amorphous Ga-Zn oxide (Ga:Zn = 5:1), Ga atom (bonded to 4 O; 3.30 Å from the defect) at an O vacancy holding one H (charge +1; as H on metal; the missing O was bonded to 2 Ga and 1 Zn; nearest metals Ga at 1.7 Å, Zn at 2.0 Å, Ga at 2.5 Å, Ga at 2.8 Å and Ga at 3.2 Å) by HSE06 on r²SCAN geometries (remark: such values missed their lab check; a learned potential made the glass) -> ⁷¹Ga quadrupole coupling constant (C_Q) -7.3 MHz